[rev-vdW-DF2] hydroxylated (1̄11)-oriented monoclinic HfO₂ surface with 2.3 × 10¹⁴ terminal and 2.3 × 10¹⁴ bridging OH per cm², band of the bend of OH bonded to two Hf (the lower in wavenumber of 2 such; 2 modes per cell) at the reacting site after the step O-H* + MoOCl4 → O-MoOCl3* + HCl, 1.3 nm² cell (remark: such values missed their lab check in r2SCAN+rVV10; other bonds also changed, which the equation doesn't show; the product may have lower forms; less sure, as it couples to atoms that were held): intensity-weighted average harmonic wavenumber = 723 cm⁻¹
[r²SCAN] amorphous InGaZnO4 (cooled at 3 K/ps), Ga atom (bonded to 4 O; 3.53 Å from the defect) at an O vacancy holding one H (charge -1; as H on metal; the missing O was bonded to 2 In and 2 Zn; nearest metals In at 1.7 Å, Zn at 1.9 Å, In at 2.1 Å, Zn at 2.4 Å and Ga at 3.4 Å) (remark: such values missed their lab check; a learned potential made the glass; it may ionize in a larger cell; metals trap two of the electrons, and in HSE06 such forms are almost never as stable as charge +1; the sign means little, as η is near 1): ⁷¹Ga C_Q = -30.3 MHz, EFG tensor asymmetry = 0.96
[GGA-PBEsol] Ni solute at the Σ13(320)[001] symmetric tilt grain boundary of fcc Cu, 1.45 solute atoms per nm² (remark: the same calculation in r2SCAN missed its lab check; the solute's site lies off the boundary plane): segregation energy at the most favorable segregation site, referenced to the lowest-energy bulk Cu site (negative means segregation is favorable) = 0.00 eV
[r2SCAN+rVV10//rev-vdW-DF2] reaction 5 MoO2Br2(g) + 18 SiH3N(CH3)2(g) → Mo5Si3(s) + 18 HN(CH3)2(g) + 5 SiBr2(g) + 10 SiO(g) + 18 H2(g) (remark: this method missed its lab check, putting depositions too far uphill): ΔE_elec of reaction = 20.96 eV, reaction free energy at 200 °C with each gas at 1 bar = 3.86 eV, reaction free energy at 300 °C with each gas at 1 bar = 0.32 eV, reaction free energy at 400 °C with each gas at 1 bar = -3.19 eV
[spin-polarized r2SCAN+rVV10 on geometries relaxed without spin] a shorted capacitor of wurtzite Al0.67Sc0.33N (0001) on Pt(111) and under W-ended WN(0001), 8 cation planes thick, ordered alloy with zigzag chains of the rarer cation, fcc Pt and NiAs-type WN strained to fit the film, abrupt single-domain model, at the top electrode (remark: the same calculation in r2SCAN+rVV10 missed its lab check; includes any change in the interface's bonding): electron barrier with polarization pointing away from the electrode minus that with it pointing toward the electrode = -0.78 eV
[binary-encounter-Bethe (BEB) theory on G0W0 levels//ωB97X-D3(BJ)] gaseous Ga(O2CH)3, name: tris(formato)gallium (remark: this method missed its lab check): maximum total electron-impact ionization cross section = 17.4 Å²
[LAK on r2SCAN geometries] amorphous In-Ga-Zn oxide (In:Ga:Zn = 5:1:6), O atom (bonded to 2 In and 2 Zn; 2.84 Å from the defect) at an O vacancy holding one H (charge -1; as H on metal; the missing O was bonded to 2 In and 2 Zn; nearest metals Zn at 2.0 Å, In at 2.0 Å, Zn at 2.2 Å, In at 2.4 Å and Zn at 3.1 Å) (remark: such values missed their lab check; a learned potential made the glass; it may ionize in a larger cell; metals trap two of the electrons, and in HSE06 such forms are almost never as stable as charge +1): C_Q(¹⁷O) = -1.42 MHz
[rev-vdW-DF2//r2SCAN+rVV10] bare bixbyite Y₂O₃(111) surface, ligand transfer O* + SiF4 → O-SiF3* + F*, which hands F to a top Y atom (originally bonded to 5 O), 1.94 nm² cell (remark: not checked against measurements; the barrier may be largely the molecule's release from another site; the ligand ends on another atom): activation energy from the adsorbed state = 0.28 eV, energy of the TS referenced to the separated reactants = -1.84 eV, backward reaction barrier = 0.76 eV
[PBEsol ΔSCF on r2SCAN geometries] bixbyite In₂O₃, pair made of magnesium substituting for indium and hafnium substituting for indium, charge 0, on the In site with 6 O at 2.13 to 2.23 Å and the In site with 6 O at 2.18 Å, atom: Hf with 6 O at 2.04 to 2.18 Å, part of the defect (remark: such values missed their lab check, which had only other elements; the frozen core may make Hf's shifts 10 to 20% too large): Hf 4f binding energy minus that of hafnium substituting for indium in charge state +1 = -0.42 eV
[r²SCAN] amorphous In-Ga oxide (In:Ga = 1:5), O atom (bonded to 4 Ga; 3.01 Å from the defect) at interstitial H (charge +1; as a hydroxyl; nearest metals Ga at 2.4 Å, Ga at 2.5 Å, Ga at 2.9 Å, In at 3.0 Å and Ga at 3.1 Å) (remark: such values missed their lab check; a learned potential made the glass; includes a lasting rearrangement of the glass; the sign means little, as η is near 1): C_Q(¹⁷O) = -2.87 MHz, EFG tensor asymmetry = 0.94
[harmonic transition-state theory on optB88-vdW//rev-vdW-DF2] reaction Ni(CH2CHCH2)(Cp)* → Ni(Cp)* + CH2CHCH2* on Ni-terminated δ-Ni2Si(100) (axes b < a < c) precovered with 7.6 H per nm², 1.05 nm² cell (remark: the same calculation in rev-vdW-DF2 missed its lab check on clean surfaces' barriers; the layer rearranges into a higher form than its reference, and a lower one may exist; an adsorbate's ring lies on the surface, and has nearly left its metal; close to its periodic image, so may depend on the cell's size; a lower path may have been missed; only an estimate, as no saddle converged; may be too fast, as any rise to the separated fragments isn't counted): log10(k_f/s⁻¹) at 200 °C = 10.4, log10(k_f/s⁻¹) at 300 °C = 11.0, log10(k_f/s⁻¹) at 400 °C = 11.5
[rev-vdW-DF2] amorphous Si₃N₄ surface terminated with 4.3 NH₂ and 4.3 NH groups per nm², band of the scissor of NH2 bonded to Si (2 modes per cell) at the reacting site after the step N-H* + Hf(NMe2)4 → N-Hf(NMe2)3* + HNMe2, 1.2 nm² cell (remark: such values missed their lab check in r2SCAN+rVV10; one small patch, and a learned potential made the glass; the product may have lower forms): intensity-weighted average harmonic wavenumber = 1490 cm⁻¹